Simulation summary

Compound & System & Functional & Remark & Result \\
\hline
monoclinic HfO$_2$ & N replacing O paired with an O monovacancy ($\mathrm{N_{O}}$–$\mathrm{V_{O}}$), charge state +3, at the O site coordinated by 3 Hf at 2.04–2.14 Å & DFT-r2SCAN & - & Bader charge of Hf (one atom 1.9 Å from the defect's centre) 2.56 e; Bader charge of O (one atom 2.2 Å from the defect's centre) -0.93 e; Bader charge of O (one atom 2.3 Å from the defect's centre) -1.32 e; Bader charge of O (one atom 2.7 Å from the defect's centre, the lower in value of 2 sorts there) -1.35 e; Bader charge of O (one atom 2.7 Å from the defect's centre, the higher in value of 2 sorts there) -1.29 e; Bader charge of Hf (one atom 2.8 Å from the defect's centre) 2.63 e \\
Mo (110), bare & reaction [C2H5O]* + Mo(cht)(CO)3 → [C2H5O]Mo(cht)(CO)2* + CO (Mo(cht)(CO)3 = tricarbonyl(cycloheptatriene)molybdenum) at a full inhibitor layer of ethanol (bound by EtOH → C2H5O* + ½ H2; 5.9 per nm²), less one molecule per cell,, 1.54 nm² periodic slab, gas held at 10 Pa & transition-state theory on rev-vdW-DF2//r2SCAN+rVV10 & not checked against measurements; from a constrained structure, not a true saddle; the reference layer relaxed to a lower form; the top may be a constrained point on the way into the layer; with estimated vibrations & log10 of the rate constant of the reaction from the adsorbed state in s⁻¹ (250 °C) -3.8 \\